First-principles data

With RPBE//rev-vdW-DF2, we obtain for the AlF₃/Mo(110) adsorption system (remark: the same calculation in rev-vdW-DF2 missed its lab check) an adsorption energy E_ads (negative = bound) of -1.29 eV and a reaction energy of formation from solid aluminum, gaseous HF and gaseous H₂ of -4.81 eV.
With rev-vdW-DF2, we obtain for the CH₂C(OH)CHCO/Ni(111) adsorption system (remark: this method missed its lab check) an adsorption energy E_ads (negative = bound) of -2.46 eV and a formation energy w.r.t. CH₄(g) + H₂O(g) + H₂(g) of 4.57 eV.
With r2SCAN+rVV10, we obtain for SiMe4 adsorbed on β-Si3N4(0001) with 6.0 F and 6.0 NH per nm² (associative (non-dissociative) adsorption at 0.67 nm⁻²) (remark: not checked against measurements) an adsorption energy (negative if bound) of -0.37 eV.
With HSE06-D3//r2SCAN+rVV10, we obtain for SiH3(NiPr2) adsorbed on Si(100)-(2×1), with one NH2 and one H on each dimer, and every NH2 on the same side of the row (coverage 0.85 per nm², intact) (remark: not checked against measurements) an adsorption energy (negative if bound) of -0.60 eV.
With r2SCAN+rVV10, we obtain for TMA/InAs(110) (clean surface) (associative (non-dissociative) adsorption at 0.64 nm⁻²) (remark: this method missed its lab check; counts from the monomer, though the vapour can be largely dimers) an adsorption energy (negative if bound) of -1.25 eV.
Calculations on the RhF₃/Rh(111) adsorption system with r2SCAN+rVV10//rev-vdW-DF2 (remark: the same calculation in rev-vdW-DF2 missed its lab check; some starts fell apart, so it may be short-lived; the slab's lower magnetic state isn't used) yield an adsorption energy E_ads (negative = bound) of -4.02 eV and a reaction energy of formation from solid rhodium, gaseous HF and gaseous H₂ of 0.70 eV.
Calculations on the CH₃NCH₂/Cu(111) adsorption system with rev-vdW-DF2 (remark: this method missed its lab check) yield an adsorption energy E_ads (negative = bound) of -0.78 eV and a formation energy w.r.t. CH₄(g) + NH₃(g) + H₂(g) of 2.33 eV.
With rev-vdW-DF2//r2SCAN+rVV10, we obtain for Zr(NMe2)4 adsorbed on fluorinated monoclinic ZrO2(-111), with 18.0 F per nm² (associative (non-dissociative) adsorption at 0.75 nm⁻²) (remark: not checked against measurements; the surface is metastable, as it has a lower form; a bond of the surface opens) an adsorption energy (negative if bound) of -2.20 eV.
With rev-vdW-DF2//r2SCAN+rVV10, we obtain for SiH4 adsorbed on bare monoclinic WO3(001) (coverage 0.92 per nm², intact) (remark: not checked against measurements; at best metastable, as a reacted form is lower in r2SCAN+rVV10) an adsorption energy (negative if bound) of -0.40 eV.
With ωB97M-V//r2SCAN+rVV10, we obtain for HfCl₄ on a chlorinated rutile TiO₂(110) slab with 2.6 terminal and 2.6 bridging Cl per square nanometre (associative (non-dissociative) adsorption at 0.87 nm⁻²) (remark: not checked against measurements; depends on the slab's thickness) an adsorption energy (negative if bound) of -1.13 eV.
With rev-vdW-DF2//r2SCAN+rVV10, we obtain for H₂S on the hydroxylated (111) surface of cubic bixbyite Y₂O₃, 3.1 bridging OH nm⁻² (associative (non-dissociative) adsorption at 0.52 nm⁻²) (remark: not checked against measurements; at best metastable, as a reacted form is lower in r2SCAN+rVV10) an adsorption energy (negative if bound) of -0.59 eV.
With RPBE-D3//r2SCAN+rVV10, we obtain for GeCl₄ on clean Ge(100)-p(2×2) with buckled dimers (associative (non-dissociative) adsorption at 0.78 nm⁻²) (remark: the same calculation in r2SCAN+rVV10 missed its lab check; at best metastable, as a reacted form is lower in r2SCAN+rVV10) an adsorption energy (negative if bound) of -0.41 eV.
Calculations on ClF₃ adsorbate on the (0001) surface of α-quartz SiO₂ with a geminal silanol coverage of 9.7 per nm² (associative (non-dissociative) adsorption at 0.70 nm⁻²) with RPBE-D3//r2SCAN+rVV10 (remark: the same calculation in r2SCAN+rVV10 missed its lab check) yield an adsorption energy (negative if bound) of -0.34 eV.
Calculations on thiophene adsorbed on fluorinated monoclinic HfO2(-111), with 18.3 F per nm² (associative (non-dissociative) adsorption at 0.76 nm⁻²) with rev-vdW-DF2//r2SCAN+rVV10 (remark: not checked against measurements; the surface is metastable, as it has a lower form; a bond of the surface opens) yield an adsorption energy (negative if bound) of -0.47 eV.
With RPBE-D3//r2SCAN+rVV10, we obtain for atomic F adsorbed on GaAs(100)-(2×2), ending in As-S pairs (coverage 0.78 per nm²) (remark: not checked against measurements; a bond of the surface opens) an adsorption energy (negative if bound) of -3.05 eV and an adsorption energy using one-half the total energy of free F₂ as the zero of -2.07 eV.
Calculations on SiMe3(OEt) adsorbed on bare TiN(100) (associative (non-dissociative) adsorption at 0.86 nm⁻²) with r2SCAN+rVV10 (remark: this method missed its lab check) yield an adsorption energy (negative if bound) of -1.07 eV.